Simulation summary

Within PBEsol, OZnZr3 (Cmcm, #63) is found to have a density of states within about 0.4 eV of the Fermi energy of 0.698 states/eV per atom, a G_H of 76.21 GPa, a Hill Young's modulus E_H of 194.5 GPa, a Poisson's ratio (Voigt–Reuss–Hill average) of 0.276, a longitudinal wave velocity of the polycrystalline aggregate of 5.864 km s⁻¹ and a polycrystalline shear wave velocity of 3.263 km s⁻¹.

Within LAK, a lead dopant on a tantalum site in CoTa2 (I4/mcm, #140) (25% Pb) is found to have a density of states within about 0.4 eV of the Fermi energy of 0.717 states/eV per atom.

Ni substituting for Co (site 2 of 2) in Co3Cu4 (R-3m) (8.33% Ni) was studied in r2SCAN+rVV10, where its density of states within about 0.4 eV of the Fermi energy equals 0.576 states/eV per atom, its spin polarisation in the vicinity of the Fermi level equals -48.08 %, its net magnetic moment of the simulation cell (spin only) equals 20.17 μ_B and its maximum atom-resolved spin moment equals 1.944 μ_B.

A hafnium dopant on a palladium site in B2 AlPd (1 in 16) was studied in LDA+SOC, where its density of states within about 0.4 eV of the Fermi energy equals 0.417 states/eV per atom.

Within HSE06, a neutral aluminum vacancy defect (site 2 of 5) in Al10Cu2Pt3 (C2/m, #12) (45-atom cell) (remark: doubtful: the k-mesh, or the interpolation on it, may be too coarse) is found to have a density of states within about 0.4 eV of the Fermi energy of 0.315 states/eV per atom.

HfCu2Si2 (I4/mmm) was studied in HSE06, where its density of states within about 0.4 eV of the Fermi energy equals 0.217 states/eV per atom.

Within PBEsol, an aluminum dopant on a zinc site (site 1 of 2) in Ca2Zn3 (Immm, #71) (8.33% Al) is found to have a density of states within about 0.4 eV of the Fermi energy of 0.529 states/eV per atom.

Within r2SCAN+SOC, a neutral hafnium vacancy defect (17-fold site) in Cu6Ga5Hf3 (C2/m, #12) (28-atom cell) is found to have a density of states within about 0.4 eV of the Fermi energy of 0.420 states/eV per atom.